{"compound": "Ti4ON", "space_group": "I41md", "system": "(112) surface", "method": "r²SCAN", "surface energy [J/m²]": 2.31}
{"compound": "Ac5Sb4F3", "space_group": "P-1", "method": "r2SCAN+rVV10", "energy above competing phases [meV/atom]": 67}
{"compound": "Ta4SrC4", "space_group": "I4/m", "method": "GGA-PBEsol", "calculated band gap [eV]": 0.00}
{"compound": "SnNiLu", "space_group": "Pnma", "system": "(101) surface plane, spin-unpolarized", "method": "r²SCAN", "surface energy [J/m²]": 1.26}
{"compound": "Cd3I5", "space_group": "C2/m", "method": "DD-RSH-CAM with spin-orbit coupling", "calculated band gap [eV]": 3.36}
{"compound": "Zn3BeCa2P4", "space_group": "P-3m1", "system": "(0001) surface plane, sites: 1", "method": "the study of adsorption in the RPA (on RPBE's orbitals and r2SCAN's structures)", "adsorption energy of NH3 in the RPA [eV]": -1.12}
{"compound": "ScPa2KP4", "space_group": "R-3m", "system": "(0001) surface plane", "method": "r²SCAN", "work function [eV]": 1.50}
{"compound": "VMgO2", "space_group": "P2/c", "method": "r²SCAN", "energy of formation [eV per atom]": -2.60}
{"compound": "BeGeN2", "space_group": "Pmc21", "method": "r²SCAN", "electronic permittivity by r2SCAN": 4.90}
{"compound": "BiK2SbTe4", "space_group": "R-3m", "method": "HSE06 with spin-orbit coupling", "calculated band gap [eV]": 0.72}
{"compound": "magnesium metavanadate (MgV2O6)", "space_group": "C2/m", "system": "(10-1) surface plane", "method": "r²SCAN", "surface energy [J/m²]": 0.58}
{"compound": "Hf2TiO6", "space_group": "P21/c", "method": "r²SCAN", "bulk modulus [GPa]": 166}
{"compound": "AlPd2Mg", "space_group": "I4/mmm", "system": "(114) surface plane, slab: large", "method": "the study of adsorption in BEEF-vdW (on RPBE's structures)", "spread of the adsorption energy of H over BEEF-vdW's ensemble [eV]": 0.08, "spread of the adsorption energy of CO over BEEF-vdW's ensemble [eV]": 0.12, "spread of the adsorption energy of H less that of CO over BEEF-vdW's ensemble [eV]": 0.08}
{"compound": "Al5AgS8", "space_group": "F-43m", "method": "the study of doping limits (r2SCAN, against HSE06's band edges)", "p-type doping limit above the valence-band top [eV]": 0.88, "n-type doping limit below the conduction-band bottom [eV]": 1.00, "lower doping limit [eV]": 0.88}
{"compound": "o'-phosphorus pentoxide", "space_group": "Pnma", "system": "(100) surface plane", "method": "r²SCAN", "surface energy [J/m²]": 0.23}
{"compound": "thorium nitride fluoride (ThNF)", "space_group": "Pnma", "method": "optB86b-vdW", "density [g/cm³]": 9.50, "energy above competing phases [meV/atom]": 34}
{"compound": "V2ScSr2TlO10", "space_group": "P-1", "method": "r²SCAN", "bulk modulus [GPa]": 86}
{"compound": "chalcopyrite BeGeP2", "system": "(100) surface plane, slab: large", "method": "the study of adsorption in HSE06+D4 (starting from r2SCAN's structures)", "adsorption energy of CO by HSE06+D4 [eV]": -1.16}
{"compound": "CuCs2P", "space_group": "Cmcm", "method": "r2SCAN+rVV10", "energy of formation [eV per atom]": -0.42}
{"compound": "W2NbS5Cl", "space_group": "Pm", "method": "HSE06+D3", "calculated band gap [eV]": 1.28}
{"compound": "MoTi4N5", "space_group": "I4/m", "method": "r²SCAN", "net moment [μB per atom]": 0.00}
{"compound": "NiMgGeO4", "space_group": "Imma", "method": "r²SCAN", "shear modulus [GPa]": 99, "Young's modulus [GPa]": 253}
{"compound": "BiSn3Sc2", "space_group": "I41/amd", "method": "r²SCAN", "shear modulus [GPa]": 33, "Young's modulus [GPa]": 84}
{"compound": "TaZnBa2O6", "space_group": "Fm-3m", "method": "r²SCAN", "largest atomic moment [μB]": 0.16, "magnetisation [T]": 0.09, "size of the spin polarisation at Fermi level [%]": 89, "lead of parallel spins over the best other order [meV per magnetic atom]": 30}
{"compound": "GaBe8Zn3Te12", "space_group": "P1", "method": "r2SCANh", "calculated band gap [eV]": 1.02}
{"compound": "tantalum pentoxide (Ta2O5)", "space_group": "I4/mmm", "method": "HSE", "calculated band gap [eV]": 2.51, "experimental value": "Ta2O5 (phase not stated): band gap = 4.2 eV (300 K)"}
{"compound": "Ta7AuLa8O32", "space_group": "P1", "method": "r²SCAN", "shear modulus [GPa]": 71, "Young's modulus [GPa]": 182}
{"compound": "Ti3Zn4Ge3O16", "space_group": "P1", "method": "DD-RSH-CAM with spin-orbit coupling", "calculated band gap [eV]": 5.37}
{"compound": "Ta4C3As2", "space_group": "P-3m1", "system": "(0001) surface plane", "method": "r²SCAN", "surface energy [J/m²]": 0.04}
{"compound": "Rh2TiTe6", "space_group": "P-3m1", "method": "r2SCAN+D4", "energy of formation [eV per atom]": -0.55}
{"compound": "Al23Y11Ge2N36", "space_group": "P1", "method": "an optimally tuned hybrid (PBE-based)", "tuned share of exact exchange at short range [%]": 23.7, "spread of the Wannier function that it's tuned on [Å²]": 9.56}
{"compound": "RhAs2", "space_group": "P21/c", "system": "(001) surface", "method": "r²SCAN", "surface energy [J/m²]": 1.13}